With r2SCAN+D3(BJ), we obtain for As substituting for O (site 4 of 4) in Na2MgH4S2O8 (P-1) (1 in 16) a unit-cell edge length a of 5.169 Å, a b of 5.862 Å, a unit cell dimension c of 7.893 Å, an average distance from the impurity site to the 3 nearest atoms of 2.224 Å and a relative variation of the volume per atom of 7.627 %.